Calculated properties

the reaction MoF3* → MoF2* + F* on Mo(321) by rev-vdW-DF2 (remark: this method puts whole depositions too far uphill) → ΔEr (each adsorbed species calculated separately) -0.69 eV
polar orthorhombic (Pca21) ZrO2 with Sc on 12.5% of the cation sites and F on 6.25% of the anion sites, stress-free, one quasi-random Zr28Sc4O60F4 cell by r2SCAN (remark: not checked against measurements) → a 5.277 Å, b-axis lattice constant 5.066 Å, c 5.105 Å
amorphous InGaZnO4 (cooled at 3 K/ps), Zn atom (bonded to 4 O at 1.85 to 2.09 Å), defect-free, quenched sample 5 by r²SCAN with semicore states (remark: such values missed their lab check; a learned potential made the glass) → QCC C_Q for Zn-67 26.6 MHz
gas-phase reaction SnI4 + H2S → SnI3(SH) + HI by ωB97M(2)//PBE0-D3(BJ) (remark: not checked against measurements) → heat of reaction at 298 K (ΔH, negative if exothermic) 48.5 kJ mol⁻¹
4.0 nm⁻² HF adsorbed on β-Si3N4(0001) with 6.0 nm⁻² NH2 and 6.0 nm⁻² NH, 1.50 nm² surface cell by r²SCAN+rVV10 → average Bader charge before modification on lifted surface N bonded to 1 added H -1.57 e, average Bader charge after modification on lifted surface N bonded to 1 added H -1.11 e
otherwise clean silicon (001)-2×1 surface with one germanium atom just beneath the site, reaction H* + H* → H2(g) (recombinative desorption) at the two atoms of one dimer (Si-H and Si-H), 2.36 nm² surface cell by r²SCAN+rVV10 → zero-point energy correction to the activation energy -0.11 eV, zero-point energy correction to the reaction energy to the separated products -0.16 eV
Ti single atom on pristine 1H-phase MoSe2 monolayer, free-standing by HSE06+rVV10 on r²SCAN+rVV10 geometries (remark: the same calculation in r2SCAN+rVV10 missed its lab check; a lower state that displaces an atom of the sheet isn't counted) → depth of the deepest binding site below the free-atom energy (positive if bound) 2.71 eV
hafnon (hafnium(IV) silicate), silicon–oxygen divacancy (Va_Si–Va_O), charge -1, spin 1/2, about C1 symmetry, nucleus: Hf with 8 O at 2.05 to 2.27 Å, 2.05 Å from the atom with the most spin by HSE06 (remark: this charge is never the stable one) → Voronoi spin population of the atom -0.004 electrons, site-projected net spin of p character (PAW sphere) 0.001 electrons, d-orbital spin population in the atom's PAW sphere -0.004 electrons
SnP3 (tin triphosphide) [R-3m], r2SCAN-relaxed structure by r²SCAN with spin–orbit coupling → ballistic conductance per unit area across the (0001) plane 0.337 ×10¹⁵ S/m², ballistic conductance per unit area across the (10-10) plane 0.238 ×10¹⁵ S/m², ballistic conductance per unit area across the (11-20) plane 0.244 ×10¹⁵ S/m², ballistic conductance per unit area across the (10-11) plane 0.261 ×10¹⁵ S/m²
oxidative addition IrCl3(g) + SiH4(g) → IrH(SiH3)Cl3(g) by collision theory for hard spheres 5 Å across (remark: not checked against measurements; no saddle was found, and the real rate may be far lower; needs a change of spin, so may be far slower; may be far slower at low pressure) → log10 of the upper limit to the high-pressure rate constant (cm³ molecule⁻¹ s⁻¹) for the triplet pathway at 100 °C -9.4, log10 of the upper limit to the high-pressure rate constant (cm³ molecule⁻¹ s⁻¹) for the triplet pathway at 200 °C -9.3, log10 of the upper limit to the high-pressure rate constant (cm³ molecule⁻¹ s⁻¹) for the triplet pathway at 300 °C -9.3, log10 of the upper limit to the high-pressure rate constant (cm³ molecule⁻¹ s⁻¹) for the triplet pathway at 400 °C -9.3
*NH2NH → *NHNH + *H over W(110) by harmonic transition-state theory on RPBE//rev-vdW-DF2 → log10 of the forward rate constant in s⁻¹ at 200 °C 4.2, log10 of the forward rate constant in s⁻¹ at 300 °C 5.9, log10 of the forward rate constant in s⁻¹ at 400 °C 7.0, log10(k_rev/s⁻¹) at 300 °C, per site at unit coverages -2.0
hydroxylated m-ZrO2(-111) slab carrying 4.5 bridging OH per nm², reaction O-H* + Ru(tmm)(CO)3 → O-Ru(CO)3(tmm·H)* (Ru(tmm)(CO)3 = tricarbonyl(trimethylenemethane)ruthenium) at a full inhibitor layer of bis(dimethylamino)dimethylsilane (bound by SiMe2(NMe2)2 + H* → SiC4H12N* + C2H7N; 2.3 per nm²), A = 1.33 nm², P = 10 Pa by transition-state theory on HSE06-D3(BJ)//r²SCAN+rVV10 (remark: not checked against measurements; from a constrained structure, not a true saddle; other bonds change too; the reference layer relaxed to a lower form; with estimated vibrations) → Arrhenius activation energy at 250 °C, relative to the adsorbed state 4.34 eV, log10 of the surface reaction rate constant relative to the adsorbed state, k in s⁻¹, T = 250 °C -28.6, log10 of the probability of reaction per gas-surface collision at 250 °C -43.2